Simulation summary

HISS predicts that Al on Hf's site next to interstitial H in monoclinic HfO2 (P21/c) (net spin 1 μB at charge +1 and 0 μB at charge 0) (remark: the same atoms are lower as another defect) has a generalized coordinate change ΔQ, charge states +1/0 of 3.19 amu^½ Å and a largest atomic displacement between the +1 and 0 charge states of 0.14 Å.
DD-r2SCAN gives interstitial rhodium (Rh_i) in 4H-SiC (P6_3mc) (total magnetization (μB): 2 for q = +1, 1 for q = 0, metastable minimum for q = 0) (remark: the spin is unsure) a generalized coordinate change ΔQ, charge states +1/0 of 10.01 amu^½ Å and a largest atomic displacement between the +1 and 0 charge states of 0.91 Å.
HISS predicts that a substitutional sulfur atom (S_Si) in Si (spin magnetic moments of 1 and 0 μB in charge states +1 and 0, respectively) has a generalized coordinate change ΔQ, charge states +1/0 of 0.34 amu^½ Å and a largest atomic displacement between the +1 and 0 charge states of 0.02 Å.
HISS gives the vacancy-arsenic pair (v_O–As_Si) in quartz (SiO2) (P3_221) (total magnetization (μB): 0 for q = +1, 1 for q = 0, metastable minimum for q = +1) a generalized coordinate change ΔQ, charge states +1/0 of 7.00 amu^½ Å and a largest atomic displacement between the +1 and 0 charge states of 0.58 Å.